crystal & symmetry & method & magnetic moment per atom [Bohr magnetons per atom] \\
\hline
SrRhAl & Cmcm, no. 63 & DFT (r2SCAN) & 0.00 \\
SiBi & P6$_3$/mmc, no. 194 & DFT (r2SCAN) & 0.00 \\